With r2SCAN+rVV10, we obtain for one H2O molecule on free-standing monolayer 1H-MoS2 with one Mo vacancy (noncovalently adsorbed) a largest displacement of an atom of the sheet of 0.02 Å and a net spin moment of 0.00 μB. With r2SCAN+rVV10, we obtain for H2S/graphene (one molecule, free-standing sheet, one C6 ring missing, 6 rim C replaced by N) (in its physisorption well on the way in) (remark: the molecule can also react with the sheet) a largest displacement of an atom of the sheet of 0.02 Å and a net spin moment of 0.00 μB. Calculations on one HCl molecule on free-standing monolayer h-BN with a triangular nine-atom hole (six B and three N) whose 9 rim atoms each carry one H (in its physisorption well) with r2SCAN+rVV10 (remark: the molecule can also react with the sheet) yield a largest displacement of an atom of the sheet of 0.28 Å and a net spin moment of 0.00 μB. With r2SCAN+rVV10, we obtain for one Ne atom on free-standing monolayer h-BN with a triangular nine-atom hole (six B and three N) whose 9 rim atoms each carry one H (at the penetration transition state) a largest displacement of an atom of the sheet of 0.11 Å, a deformation energy of the sheet of 0.01 eV and a net spin moment of 0.00 μB.